First-principles data

Compound	System	Functional	Length of the new O-H bond in the product [Å]
α-quartz SiO2(10-10) with 7.6 vicinal silanols per nm²	etch step (*O)SiF3 + HF(g) + NH3(g) → *OH + NH3(g) + SiF4(g) (HF breaking the last Si-O back bond, with NH3 as the proton's relay; once the site has reacted with 2 HF), 1.31 nm² surface cell	r2SCAN+rVV10	0.96